Computed values

Compound & Space group & Case & expt. & Method & Remark & Electron band mass [m0] \\
\hline
Na₂LiAsSe₄ & I-4 & - & - & r2SCAN & - & 0.76 \\
orthorhombic-I ZrO₂ & Pbca & -1.6% biaxial strain in the (001) plane & - & r2SCAN & doubtful & 1.38 \\
Sr₄SeTe₃ & Cmmm & +2.4% uniaxial strain along [100] & - & PBEsol & doubtful & 0.34 \\
MgPb₂SnTe₃S & Pm & - & - & HSE06 & doubtful & 0.26 \\
Mg₂C₃ & Pnnm & +2% biaxial strain in the (001) plane, other dimensions held & - & HSE06 & - & 0.44 \\
InVO₄ & I4₁/a & +3% shear strain between [100] and [001] & - & rMS-RPBEl & - & 1.06 \\
AgAlZrSe4 & I-4 & - & - & HSE06 & - & 0.76 \\
r-BN & - & at 3 GPa & - & r2SCAN & - & 0.47 \\
KBaP & F-43m & -1.2% biaxial strain in the (110) plane & - & AK13 & doubtful & 1.40 \\
SrCaHf₂O₆ & Pmn2₁ & - & - & r2SCAN & - & 0.78 \\
InSbS3Se & P1 & - & - & rSCAN & - & 0.41 \\
Cu₆TaVTe₈ & P-4m2 & +3% biaxial strain in the (110) plane, other dimensions held & - & r2SCAN & - & 1.32 \\
Mg₂Zn₃S₄Te & R3m & - & - & r2SCAN & - & 0.21 \\
SrPdP₆ & C2/m & - & - & GLLB-SC & - & 0.19 \\
M'-type LuTaO₄ & - & -2% biaxial strain in the (100) plane & - & PBEsol & - & 1.82 \\
Ag4CuCl5 & R3m & - & - & vdW-DF-C09 & - & 0.28 \\
Pb₂Sn₆Se₇S & Cm & +2% biaxial strain in the (010) plane & - & mBJ & - & 0.23 \\
Al₃B₂As₅ & I-4m2 & - & - & HSE06 & - & 0.34 \\
delafossite CuAlO2 & R-3m & +2% uniaxial strain along [0001], other dimensions held & - & LDA & - & 0.68 \\
C₁₆H₂Br₂F₁₀N₄ & P-1 & at 4 GPa & - & r²SCAN+D4 & doubtful & 3.76 \\
C9H11ClN2O & P-1 & at 0.5 GPa & - & rVV10 & doubtful & 4.97 \\
Cs₂PbHgCl₆ & Fm-3m & -3.6% uniaxial strain along [111], other dimensions held & - & MS2 & doubtful & 0.28 \\
NaAgO₂ & Cmcm & - & - & r2SCAN & - & 0.76 \\
Sn₂H₂Cl₄ & P2₁/c & - & - & HSE06 & doubtful & 1.44 \\
CBrN & P4/nmm & - & - & LDA & - & 0.83 \\
C₂₀H₁₄N₄ & P-1 & at 6 GPa & - & vdW-DF2 & - & 1.50 \\
CdI2-type SiS₂ & - & - & - & rev-vdW-DF2 & - & 0.37 \\
NaBaZnSb & F-43m & on the lattice of NaBaHgSb & - & LDA & - & 0.19 \\
RaSnCl₆ & R-3 & - & - & TASK & - & 0.89 \\
C₈H₁₂P₄ & P-1 & at 1.5 GPa & - & rVV10 & doubtful & 1.45 \\
Ba4AgGaO6 & Cmcm & at 20 GPa & - & PBEsol & - & 0.62 \\
R-Nb₂O₅ & - & - & Nb2O5 (α): electron mass 4 m_e (oxygen-deficient, n-type, Seebeck effect) & PBEsol & - & 0.60 \\